Formula & Space group & Case & Theory & Remark & Result \\
\hline
α-Al2O3 & No. 167 & Hf on the Al site complexed with Mg on the Al site (HfAl–MgAl), charge 0, atom: Mg with 6 O at 1.90 to 2.14 Å, part of the defect & PBEsol ΔSCF on r2SCAN geometries & such values missed their lab check, which had only other elements; the frozen core may make Mg's shifts 10 to 20% too large & Mg 2p binding energy minus that of magnesium substituting for aluminum in charge state -1 0.56 eV \\
4H-SiC & No. 186 & F on the C site complexed with Mg on the Si site (FC–MgSi), 4H polytype, charge -1, on the C site with 4 Si at 1.89 Å and the Si site with 4 C at 1.89 to 1.90 Å, atom: Mg with 1 F at 1.90 Å and 3 C at 2.06 Å, part of the defect & r2SCAN ΔSCF & such values missed their lab check, which had only other elements; the frozen core may make Mg's shifts 10 to 20% too large & Mg 2p binding energy minus that of magnesium substituting for silicon in charge state -2 1.17 eV; Mg 2p initial-state CLS vs. Mg_Si (q = -2) 1.04 eV; final-state relaxation contribution to the Mg 2p BE shift (reference: Mg on the Si sublattice at charge -2) 0.13 eV \\
MgO & - & Sc on the Mg site (ScMg), charge +1, atom: Mg with 6 O at 2.07 to 2.14 Å, 3.0 Å from the defect & HSE06 ΔSCF on r2SCAN geometries & such values missed their lab check, which had only other elements; the frozen core may make Mg's shifts 10 to 20% too large & Mg 2p BE shift vs. pristine crystal 0.45 eV \\
diamond (C) & - & substitutional Mg dopant complexed with a substitutional Si dopant (MgC–SiC), charge 0, atom: Mg with 9 C at 1.82 to 2.11 Å and 1 Si at 2.20 Å, part of the defect & r2SCAN ΔSCF & such values missed their lab check, which had only other elements; one k-point can split like atoms by about 0.3 eV; the frozen core may make Mg's shifts 10 to 20% too large & Mg 2p binding energy minus that of magnesium substituting for carbon in charge state -2 4.77 eV; Mg 2p initial-state CLS vs. Mg_C (q = -2) 4.67 eV; final-state relaxation contribution to the Mg 2p BE shift (reference: Mg on the C sublattice at charge -2) 0.10 eV \\